Calculated properties

When Al<sub>3</sub>Ga<sub>4</sub>ScN<sub>8</sub> [#6] (-1% uniaxial strain parallel to [100]) is calculated with mBJ, the CBM effective mass is 0.31 m_e.

When BeCd<sub>3</sub>S<sub>2</sub>Se<sub>2</sub> [#156] is calculated with SCAN, the CBM effective mass is 0.16 m_e.

When ZnCa<sub>2</sub>O<sub>2</sub>Cl<sub>2</sub> [#139] (10 GPa) is calculated with PBEsol+D3, the CBM effective mass is 0.69 m_e.

We ran GLLB-SC on lithium iodide [#186] (ε<sub>biax</sub> = -0.75% in the (0001) plane) and found that its CBM effective mass is 0.36 m_e.

When beta-Li3PO4 [Pmn21] (+0.8% uniaxial strain along [001]) is calculated with GGA-PBE, the CBM effective mass is 0.61 m_e.

We ran r²SCAN on a 2D sheet of stannous selenide (biaxial strain ε<sub>∥</sub> = -2%) (remark: doubtful: it relaxed to a cell whose proportions differ from the given one's by over 8%) and found that its CBM effective mass is 0.18 m_e.

When RbOH [Cmcm] is calculated with GGA-PBE, the CBM effective mass is 0.47 m_e.

We ran GGA-PBE on Zr<sub>3</sub>Hf<sub>2</sub>O<sub>10</sub> [#139] (ε<sub>biax</sub> = +2% in the (001) plane) and found that its CBM effective mass is 0.86 m_e.

We ran PBEsol+D3 on In2Ga2SSe3 [P3m1] and found that its CBM effective mass is 0.09 m_e.

We ran LDA on cubic perovskite barium zirconium oxide (-2.4% uniaxial strain parallel to [111]) and found that its CBM effective mass is 0.46 m_e.

We ran LDA on Ba2ZrGeO6 [Amm2] (on the lattice of Pb2ZrGeO6) and found that its CBM effective mass is 0.40 m_e.

We ran GGA-PBE on Ba2CaWO6 [I4/m] and found that its CBM effective mass is 0.84 m_e.

We ran SCAN on cadmium metavanadate [#12] (remark: doubtful) and found that its CBM effective mass is 3.89 m_e.

When Be<sub>4</sub>I<sub>5</sub>Br<sub>3</sub> [#1] (ε<sub>biax</sub> = -1.5% in the (001) plane) is calculated with r2SCAN+D3(BJ), the CBM effective mass is 0.87 m_e.

When CsGeFI<sub>2</sub> [#6] is calculated with GGA-PBEsol (remark: doubtful), the CBM effective mass is 0.20 m_e.

We ran GGA-PBE on CdZnTe2 [R3m] (-1% uniaxial strain along [11-20]) and found that its CBM effective mass is 0.06 m_e.